- (010)-oriented TaCo surface in Cmcm, slab thickness = 12.4 Å: DFT-r2SCAN specific surface energy 2.96 J m-2
- NbW3CoNi3Ge4 in Pm: r²SCAN+rVV10 density of states within about 0.4 eV of the Fermi energy 0.515 states/eV per atom, energy relative to the composition-weighted average of NbW₃Ni₄Ge₄ and NbW₃Co₄Ge₄ in their Pm forms 7.219 meV atom⁻¹